{"formula": "Ca2Bi2O7", "sg": "Fd-3m", "xc": "r2SCAN meta-GGA", "formation energy from the elements [eV/atom]": -1.84}
{"formula": "Cs2Au4Si", "sg": "F-43m", "xc": "DFT (PBE)", "crystallographic density Dx [g/cm3]": 8.27, "atomisation energy per atom [eV/atom]": 3.01, "density of states at the Fermi level [per eV per atom]": 0.14}
{"formula": "Mg2CoFe3O6", "sg": "C2/m", "xc": "r2SCAN+U", "theoretical energy band gap [eV]": 2.04}
{"formula": "EuSbO4", "sg": "P2_1/c", "xc": "r2SCAN meta-GGA", "theoretical Eg^dir [eV]": 0.58}
{"formula": "Mn2FeO4", "sg": "Fd-3m", "xc": "r2SCAN meta-GGA", "formation energy from the elements [eV/atom]": -1.93}
{"formula": "Na2MnVO4", "sg": "Pc", "xc": "DFT (PBE)", "largest local moment [μB]": 3.67, "saturation magnetisation μ_0M_s [T]": 0.41, "Fermi-level spin polarization magnitude [%]": 100, "energy change from FM to the most stable non-FM ordering [meV per magnetic atom]": 10}
{"formula": "Bi2SnO5", "sg": "C2/c", "xc": "r2SCAN meta-GGA", "magnetization M [Bohr magnetons per atom]": 0.00}
{"formula": "Na3GdO3", "sg": "Pm-3m", "xc": "HSE06 hybrid DFT", "largest local moment [μB]": 6.89, "saturation magnetisation μ_0M_s [T]": 0.79, "energy change from FM to the most stable non-FM ordering [meV per magnetic atom]": 0.0}